DFT results

Crystal & Symmetry & System & Theory & Remark & Density of states within about 0.4 eV of the Fermi energy [states/eV per atom] \\
\hline
manganese & Fm-3m & neutral C(i) center, 27-atom supercell & PBE & doubtful & 1.389 \\